{"formula": "CaMo2O5", "sg": "P21/m", "case": "-1.5% biaxial strain in the (100) plane", "xc": "r²SCAN+SOC", "density of electronic states g(E) within roughly 0.4 eV on either side of the Fermi level [states/eV per atom]": 0.394}
{"formula": "Cs3KAu2AsP", "sg": "Pm", "case": "-2% biaxial strain in the (001) plane", "xc": "r2SCAN", "remark": "without LO-TO splitting", "maximum zone-center phonon frequency (no LO-TO splitting) [1/cm]": 293}